{"compound": "orthorhombic Ta₆Cu₄Ga₃", "space_group": "Pnma", "method": "r2SCAN meta-GGA", "ΔE_f [eV per atom]": -0.21}
{"compound": "orthorhombic Sc₃Ir", "space_group": "Pnma", "method": "r2SCAN meta-GGA", "mass density [g/cm3]": 6.35, "energy relative to the most stable decomposition products [meV/atom]": 36, "cohesive energy (E_coh) [eV per atom]": 5.47, "DOS(E_F) [per eV per atom]": 0.59}
{"compound": "orthorhombic PdSb₂", "space_group": "Pnnm", "method": "r2SCAN meta-GGA", "spectral bandwidth of optical hyperbolicity [eV]": 0.00, "C*": 3, "CIELAB lightness": 84, "red–green coordinate a*": -3, "CIE b*": 1, "minimum plasma energy over polarizations [eV]": 4.14}
{"compound": "cubic Li₂CuSn", "space_group": "F4̄3m", "method": "r2SCAN meta-GGA", "ΔE_f [eV per atom]": -0.33}
{"compound": "Ag4TeSeS6", "space_group": "Cm", "method": "r2SCAN meta-GGA", "ΔE_f [eV per atom]": -0.03}
{"compound": "tetragonal LiCa₂SbTe₄", "space_group": "I4/mmm", "method": "rev-vdW-DF2", "total magnetic moment per atom [μB per atom]": 0.00}
{"compound": "monoclinic KI₂O₅F", "space_group": "Pc", "method": "r2SCAN+rVV10", "remark": "without LO-TO splitting", "highest Γ-point phonon frequency [cm⁻¹]": 857}
{"compound": "cubic RbAu", "space_group": "Fm3̄m", "method": "HSE06 hybrid DFT", "calculated E_gap [eV]": 2.56}
{"compound": "rhombohedral ScGa₃O₆", "space_group": "R3", "method": "r2SCAN meta-GGA", "cell volume per atom [Å^3/atom]": 10.1}
{"compound": "orthorhombic Na₂BeH₄", "space_group": "Fddd", "method": "r2SCAN+D3", "mass density [g/cm3]": 1.30, "energy relative to the most stable decomposition products [meV/atom]": 28}
{"compound": "monoclinic CdTh(PO₄)₂", "space_group": "Pc", "method": "r2SCAN meta-GGA", "modulus of rigidity (G) [GPa]": 45, "Young modulus [GPa]": 120}
{"compound": "hexagonal SnVS₂", "space_group": "P6₃/mmc", "method": "r2SCAN meta-GGA", "largest atom-resolved magnetic moment [μB]": 0.82, "μ_0M_s [T]": 0.00, "magnitude of the spin polarisation P at the Fermi energy [%]": 0.0, "FM stabilisation energy against the most favourable competing order [meV per magnetic atom]": -19}
{"compound": "tetragonal Sr₄Sb₂O", "space_group": "I4mm", "method": "r2SCANh", "ΔE_f [eV per atom]": -1.84}
{"compound": "FeB-type HfB", "space_group": "Pnma", "method": "r2SCAN meta-GGA", "spectral bandwidth of optical hyperbolicity [eV]": 0.00, "C*": 1, "CIELAB lightness": 71, "red–green coordinate a*": 0.00, "CIE b*": 1, "minimum plasma energy over polarizations [eV]": 3.87}
{"compound": "tetragonal TaAl₂Si", "space_group": "I4/mmm", "method": "r2SCAN meta-GGA", "total magnetic moment per atom [μB per atom]": 0.00}
{"compound": "Pd3SnPo", "space_group": "P-6m2", "method": "r2SCAN meta-GGA", "cell volume per atom [Å^3/atom]": 20.1}